First-principles data

HSE06 gives the (010) surface of Ca2AlGeAs in P21/m (12.7 Å film) an electron affinity χ of 3.0 eV.